Task: estimate the r2SCAN-D4//ωB97X-D3(BJ) result for the gas-phase oxidative addition TaHCp2 + GeH4 → TaH2(GeH3)Cp2 (remark: the same calculation in ωB97M-V missed its lab check on transition metals' reaction enthalpies; strong spin-orbit coupling is left out).
Answer: molar reaction enthalpy ΔrH at T = 298 K -151.5 kJ/mol